A Se_N center in wurtzite AlN (charge state -1) was studied in HSE06, where its nearest-neighbor Se–Al distance (2 Al atoms) equals 2.27 Å, its force constant k of the Se–Al stretch (2 nearest Al atoms) equals 10.7 eV/Å², its d(Se–Al) for the 3rd nearest Al atom equals 2.32 Å, its Se–Al bond-stretching force constant k (3rd closest Al atom) equals 8.3 eV/Å², its 4th shortest Se–Al interatomic distance equals 2.39 Å and its Se–Al stretching force constant for the 4th nearest Al atom equals 5.7 eV/Å².